Simulation summary

Crystal & Symmetry & Case & Method & Remark & Result \\
\hline
an O vacancy near the interface of amorphous Al2O3 on amorphous InGa3Zn2O8 & - & 1.2 Å into the amorphous Al2O3 from interface 1, at a site bonded to 2 Al + 1 Ga & DFT-r2SCAN & one site in one model; shallow levels aren't counted; a nearby site is lower; a lower state of another sort isn't counted; includes a wider rearrangement of the stack; a lower structure may be missing & stable charge across the gap of amorphous InGa3Zn2O8 2 e \\
B-O$_5$Ta$_2$ & - & substitutional rhenium on the tantalum site & DFT-HSE06 & - & highest stable charge 2 e \\
Σ33 (714)[11-2] symmetric tilt grain boundary in CsCl-type RuAl & - & - & PBEsol + Landauer transport & the same calculation in r2SCAN missed its lab check on pure metals' clean boundaries; its magnetic state is unsure & specific resistance of one spin channel alone (spin up) 2.05 fΩ m²; specific resistance of one spin channel alone (spin down) 2.05 fΩ m² \\
elementary step HCHO* + * → CH$_2$* + O* on Mo(111) & - & - & harmonic transition-state theory on RPBE//rev-vdW-DF2 & - & log10 of the forward rate constant in s⁻¹ (200 °C) 7.4; log10 of the forward rate constant in s⁻¹ (300 °C) 8.4; log10 of the forward rate constant in s⁻¹ (400 °C) 9.1; log10 of the backward rate constant in s⁻¹ (300 °C, per site at unit coverages) 0.5; log10 of the reaction probability per collision from the gas (300 °C) 0.0 \\
LaF$_3$ (0001) & - & ligand transfer F* + AlCl(CH3)2 → Cl* + AlF(CH3)2, which hands Cl to a top La atom (originally bonded to 9 F), surface area of 1.33 nm² per cell & r²SCAN+rVV10 & this method missed its lab check on barriers; a higher saddle may lie on the way; a lower path may exist; the saddle may be that of another motion & activation barrier (from the adsorbed state) 0.57 eV; transition-state energy (relative to the separated reactants) -1.37 eV; reverse barrier (from the adsorbed products) 1.15 eV; overall barrier (largest rise from any state to a later one, desorption included) 2.14 eV \\
elementary step CH$_2$CHCHCH$_2$* + * → CH$_2$CHCHCH* + H* on Rh(111) & - & - & harmonic transition-state theory on r²SCAN+rVV10//rev-vdW-DF2 & the same calculation in rev-vdW-DF2 missed its lab check on barriers; the slab's lower magnetic state isn't used & log10 of the forward rate constant in s⁻¹ (200 °C) 8.7; log10 of the forward rate constant in s⁻¹ (300 °C) 9.4; log10 of the forward rate constant in s⁻¹ (400 °C) 9.9; log10 of the backward rate constant in s⁻¹ (300 °C, per site at unit coverages) 7.3; log10 of the reaction probability per collision from the gas (300 °C) 0.0 \\
alpha-quartz O$_2$Si & P3$_2$21 & substitutional fluorine on the oxygen site complexed with a silicon vacancy, charge-state-specific ground-state geometry & DFT-HSE06 & the supercell may bias an open shell's anisotropy; not checked against measurements & change in formation energy at a hydrostatic volume change of -1.5% (charge 0) -1 meV; change in formation energy at a hydrostatic volume change of +1.5% (charge 0) -2 meV; change in formation energy at -2% biaxial strain in the (001) plane (charge 0) 103 meV; change in formation energy at +2% biaxial strain in the (001) plane (charge 0) -185 meV; change in formation energy at -1% strain under uniaxial stress along [100] in the most favourable orientation (charge 0) -6 meV; change in formation energy at +1% strain under uniaxial stress along [100] in the most favourable orientation (charge 0) -65 meV \\
otherwise clean Si(001)-2×1 with rebonded SB steps & - & reaction CH3* + H* → CH4(g) (recombinative desorption) at two neighbouring rebonded atoms at a step's foot (Si-CH3 and Si-H), 4.73 nm² cell & transition-state theory on HSE06-D3(BJ)//r²SCAN+rVV10 & r2SCAN+rVV10 missed its lab check on barriers; a structure isn't fully relaxed; its electronic state is in doubt; the steps were kept buckled, though a level form with spins is lower in some methods & log10 of the rate constant of crossing the barrier in s⁻¹ (400 °C) -7.5; log10 of the rate constant of crossing the barrier in s⁻¹ (600 °C) -2.7; log10 of the rate constant of crossing the barrier in s⁻¹ (800 °C) 0.3; log10 of the rate constant of crossing the barrier in s⁻¹ (1000 °C) 2.4 \\
amorphous In-Ga-Zn oxide (In:Ga:Zn = 1:4:1) & - & Zn atom (bonded to 4 O; 2.61 Å from the defect) at an O vacancy holding two H (charge +2; as one H on metal and a hydroxyl; the missing O was bonded to 3 Ga; nearest metals Ga at 1.8 Å, Ga at 2.4 Å, Ga at 2.8 Å, Ga at 2.9 Å and Ga at 3.1 Å) & LAK on r²SCAN geometries & such values missed their lab check; a learned potential made the glass; the sign means little, as η is near 1 & quadrupole coupling C_Q of ⁶⁷Zn 16.7 MHz \\
clean (0001) surface of cobalt & - & C atom (in CH3; bonded to 3 H, and to 3 Co of the surface) of the adsorbed product of the step SiMe3* → SiMe2* + Me* (earlier: SiMe3(NMe2) dissociates at its bond to NMe2), surface concentration Γ = 1.19 nm⁻² & r²SCAN ΔSCF on r²SCAN+rVV10 geometries & its lab check passed, but had no case like this; the product may have lower forms & core-level C 1s binding energy (from the Fermi level, calibrated to one measured line) 283.90 eV \\
clean (111) surface of iridium & - & Ge atom (in GeH3; bonded to 3 H, and to Ir of the surface) of the adsorbed product of the step GeH4 → GeH3* + H*, surface concentration Γ = 0.98 nm⁻² & RPBE ΔSCF on r²SCAN+rVV10 geometries & not checked against measurements; a 3p hole stands in for the 3d one; the product may have lower forms & core-level Ge 3d5/2 binding-energy shift (relative to Ge bonded to 4 H in gaseous GeH4, after adding the adsorbate-free surface's work function) -2.76 eV \\
monoclinic O$_2$Zr & - & interstitial gold diffusion, path: the lowest for long-range travel within one plane, charge +3 & DFT-r2SCAN & not checked against measurements & migration barrier 3.76 eV \\
gas-phase reaction Si(NMe2)3(NSi2H6) → Si(NMe2)3 + NSi2H6 & - & NSi2H6: disilylamido & a collision-limit estimate on ωB97M-V//PBE0-D3(BJ) & not checked against measurements & log10 of an upper bound on the high-pressure rate constant in s⁻¹ (200 °C) -35.0; log10 of an upper bound on the high-pressure rate constant in s⁻¹ (300 °C) -25.2; log10 of an upper bound on the high-pressure rate constant in s⁻¹ (400 °C) -18.4 \\
gaseous BCl2(AsH3) & - & name: (arsine)dichloroboron & B2GP-PLYP-D3(BJ)//ωB97X-D3(BJ) & not checked against measurements & vertical ionization energy 6.48 eV; adiabatic ionization energy 5.91 eV; vertical electron affinity 0.24 eV; adiabatic electron affinity 1.09 eV; anion vertical detachment energy 2.06 eV \\
aqueous half-reaction [MoO2(H2O)4]²⁺ + e⁻ ⇌ [MoO(OH)2(H2O)3]⁺ & - & - & r²SCAN-D4/SMD//B3LYP-D4 with no outer waters and a literature proton hydration energy & the same calculation in ωB97M-V/SMD missed its lab check; the method's mean absolute error on like measurements is 0.26 V & standard reduction potential vs SHE 0.75 V \\
GaInO$_4$Zn & P2/m & substitutional lithium on the zinc site complexed with hydrogen at an interstitial site, ordered cations, spin moment of 1 μB in the +1 charge state and 0 μB in the 0 charge state & DD-r²SCAN & - & mass-weighted displacement ΔQ between the charge states (+1/0) 2.88 amu^½ Å; largest displacement of an atom between the charge states (+1/0) 0.16 Å \\
the gas-phase ion-pair formation e⁻ + CBr2I → CBrI⁺ + Br⁻ + e⁻ & - & - & B2GP-PLYP-D3(BJ)//ωB97X-D3(BJ) & not checked against measurements & thermochemical threshold energy at 0 K 7.52 eV \\
W & Im-3m & under [111] uniaxial compressive stress & DFT-r2SCAN & past the first instability in r2SCAN & transverse strain (perpendicular to the load and to [1-10], at 18% compressive strain) 5.6 %; transverse strain (perpendicular to the load and to [1-10], at 20% compressive strain) 6.5 %; transverse strain (perpendicular to the load and to [1-10], at 22% compressive strain) 7.8 %; transverse strain (perpendicular to the load and to [1-10], at 24% compressive strain) 8.7 %; transverse strain (perpendicular to the load and to [1-10], at 26% compressive strain) 9.7 %; transverse strain (perpendicular to the load and to [1-10], at 28% compressive strain) 10.9 % \\
gas-phase ion-pair formation e⁻ + MoO2Cl(NMe2) → MoOCl(NMe2)⁺ + O⁻ + e⁻ & - & - & B2GP-PLYP-D3(BJ)//ωB97X-D3(BJ) & not checked against measurements; spin-contaminated & thermochemical threshold energy at 0 K 12.94 eV \\
H atom transfer from adsorbed CH$_3$CH(CH$_3$)NH$_2$ to the Al-terminated θ-CuAl$_2$(001) surface, leaving CH$_3$CH(CH$_3$)NH* & - & - & RPBE//rev-vdW-DF2 & not checked against measurements & reaction energy (each species adsorbed separately) -0.20 eV \\
As$_2$Se$_3$ & C2/m & titanium at an interstitial site & r²SCAN+rVV10 & the spin is unsure; a lower state may be missing; the guest may have taken a host atom's site & unpaired electrons (charge +4) 0.0; unpaired electrons (charge +3) 1; unpaired electrons (charge +2) 0.0 \\
gas-phase formation of TaH(CH$_3$)$_3$Cl and BH$_2$Cl from Ta(CH$_3$)$_3$Cl$_2$ and BH$_3$ via ligand exchange & - & - & r²SCAN-D4//ωB97X-D3(BJ) & not checked against measurements & reaction enthalpy at 298 K 84.5 kJ/mol \\
β-Ga$_2$O$_3$ & - & gallium vacancy, charge -2, spin 1/2, on the Ga site with 4 O at a mean 1.84 Å, about Cs symmetry, nucleus: Ga with 6 O at 1.87 to 2.21 Å, part of the defect, 6.55 Å from the atom with the most spin & PBEsol on HSE06 geometries & the state is in doubt & quadrupole coupling eQVzz/h of ⁶⁹Ga -35.8 MHz; net spin on the atom (in its Voronoi cell) 0.000 electrons \\
atomic H adsorbed on Al/Ir-terminated IrAl(110) precovered with 3.9 Al per nm² & - & 1.02 nm² cell & rev-vdW-DF2 & - & net Bader charge on the adsorbate -0.71 e; work function change on adsorption 0.16 eV; highest harmonic wavenumber of the adsorbate 1794 cm-1 \\
HfO$_2$:Si (Pca2₁, Si on 6.25% of cation sites) & - & ε$_{xx}$ = ε$_{yy}$ = -3% referred to the polar phase's (001) plane, this phase's own lowest-energy orientation, one SQS realization, Hf$_{30}$Si$_2$O$_{64}$ & DFT-PBEsol & not checked against measurements & energy relative to the polar Pca21 film -21.3 meV per formula unit \\
gaseous AsClBr & - & name: bromochloroarsenic & ωB97M-V//ωB97X-D3(BJ) & not checked against measurements & vertical ionization energy 8.64 eV; adiabatic ionization energy 8.51 eV; vertical electron affinity 1.62 eV \\
tetragonal ZrO$_2$:Ce (P42/nmc, Ce at 6.25% of cations) & - & ε$_{xx}$ = ε$_{yy}$ = -3% referred to the polar phase's (001) plane, this phase's own lowest-energy orientation, one SQS realization, Zr$_{30}$Ce$_2$O$_{64}$ & r²SCAN+rVV10 & - & density 6.296 g/cm³; effective polar phonon frequency 241 cm-1 \\
cyclo[C(CHC)CHCHCHCH]_ad → CHCHC(CHC)CHCH_ad on the (111) surface of Ni & - & - & optB88-vdW//rev-vdW-DF2 & the same calculation in rev-vdW-DF2 missed its lab check & activation barrier from the adsorbed reactant 1.06 eV \\
InAs (F-43m) with Sc on 6.25% of the In sites (1.1×10²¹ cm⁻³) & - & periodic array of neutral dopants, at the undoped r2SCAN+rVV10 lattice, no spin-orbit coupling & LAK on r²SCAN geometries & not checked against measurements & dopant scattering potential for electrons (rms matrix element times cell volume, between states 1.03 Å⁻¹ apart and 1.19 eV from the band edge) 91 eV Å³ \\
a-SiOCN containing 11 at.% H (Si$_{40}$O$_{40}$N$_{18}$C$_{10}$H$_{14}$ cell) & - & reaction Si-N + H2O → Si-OH + H-N of one molecule with one Si-N bond, N bound to 3 Si is displaced from Si with 2 O and 2 N ligands, at a single representative 1.76 Å bond forming Si–N–Si angles of 119° and 124° & r²SCAN+rVV10 & this method missed its lab check on reaction energies; the glass is a bond-switching model; includes a lasting rearrangement of the glass & reaction energy (from the free gas and the empty glass, negative if favourable) 0.31 eV \\
Cu & Fm-3m & V$_\text{Cu}$-mediated Pt$_\text{Cu}$ diffusion, path: the lowest for long-range travel & DFT-PBEsol & this method missed its lab check & lowest principal value of the saddle's elastic dipole less the ground state's orientation average (positive if it expands the crystal) -3.5 eV; middle principal value of the saddle's elastic dipole less the ground state's orientation average (positive if it expands the crystal) -0.1 eV; highest principal value of the saddle's elastic dipole less the ground state's orientation average (positive if it expands the crystal) 5.8 eV \\
InF(OH)(H$_2$O)$_4$⁺ (aq) & - & octahedral, S = 0 & B3LYP-D4/C-PCM with no outer waters & - & O-H bond length of the most positive H 0.973 Å; zero-point energy 293.5 kJ/mol; coordination number of In 6 \\